DFT results

Q: What does r2SCAN+rVV10 give for Pr₂Cd₃Sb₄ (Cm) (without spin polarization)?
A: The ΔE_f is -0.67 eV/atom.

Task: estimate the r2SCAN+rVV10 result for YRhGaSb₃ (P3̄m1).
Answer: ΔE_f -0.67 eV/atom

Task: estimate the r2SCAN meta-GGA result for YMo4N5 (Pbcm).
Answer: ΔE_f -0.65 eV/atom

Q: What does r2SCAN+rVV10 give for Sn2Sb2O5 (Cmc21)?
A: The ΔE_f is -1.51 eV/atom.

Task: estimate the r2SCAN+U result for Lu₂NiO₄ (Pbca).
Answer: ΔE_f -3.09 eV/atom

Q: What does r2SCAN+rVV10 give for Zr₃O₇ (Pc)?
A: The ΔE_f is -3.37 eV/atom.

Q: What does r2SCAN+rVV10 give for Cr₂Sn₂S₅ (Pc)?
A: The ΔE_f is -0.79 eV/atom.

Task: estimate the r2SCAN meta-GGA result for La3Ag3Al2 (Pmm2).
Answer: ΔE_f -0.39 eV/atom

Task: estimate the r2SCANh result for TaNb₂N₅ (Cmcm).
Answer: ΔE_f -1.16 eV/atom

Task: estimate the revTPSS result for TaNbIr₈ (Amm2).
Answer: ΔE_f -0.50 eV/atom

Task: estimate the r2SCAN meta-GGA result for C1b MnNiSb.
Answer: ΔE_f -0.38 eV/atom

Q: What does r2SCAN+U give for NiTiGeO₅ (P1̄)?
A: The ΔE_f is -2.25 eV/atom.

Task: estimate the r2SCAN meta-GGA result for SrMnO2 (P63mc).
Answer: ΔE_f -2.32 eV/atom

Task: estimate the r2SCAN+rVV10 result for ZrSnSiO₆ (Imma).
Answer: ΔE_f -2.92 eV/atom

Q: What does r2SCAN+rVV10 give for CaAlC₂ (P1̄)?
A: The ΔE_f is -0.27 eV/atom.

Task: estimate the r2SCAN meta-GGA result for Sr2CoSe4 (P21/c).
Answer: ΔE_f -1.43 eV/atom